| formula | symmetry | method | remark | energy of mixing ΔE_mix (reference states: BeO and BeTe, both in space group P63mc) [meV/atom] |
|---|---|---|---|---|
| monoclinic Be2TeO | Cm | rSCAN | doubtful: it includes the strain energy of another functional's geometry | 329.2 |